Calculated properties

Within DFT-PBEsol, a Se-for-S substitution (Se_S) (next to 3 Cr and 1 Ni) in Cr4NiGaS8 (chromium nickel gallium sulfide) in I-4m2 (1 in 16) is found to have an average DOS within approximately ±0.4 eV of the Fermi level of 0.437 states/eV per atom, a degree of spin polarisation around E_F of 57.38 %, a net spin magnetisation per cell of 21.36 Bohr magnetons and a largest local magnetic moment (spin contribution) of 2.626 Bohr magnetons.
A neutral Rh interstitial in RuRhAl12 in Amm2 (28-atom cell) was studied in DFT-HSE06, where its average DOS within approximately ±0.4 eV of the Fermi level equals 0.262 states/eV per atom.